DFT results

[r2SCAN+SOC] Ca3HfTi2Ir3Ga3 (Imm2): energy of formation = -0.5 eV/atom
[DFT-r2SCAN] Ag2In2STe3 (C2): energy of formation = -0.4 eV/atom
[MACE-MPA-0 (machine-learned potential)] Ti2Sn3Se10 (C2/m) (remark: doubtful: it includes the strain energy of another functional's geometry): energy of formation = -0.6 eV/atom
[vdW-DF-cx] Ga2AlAsTe2S (Cm) (remark: doubtful: it includes the strain energy of another functional's geometry): energy of formation = -0.5 eV/atom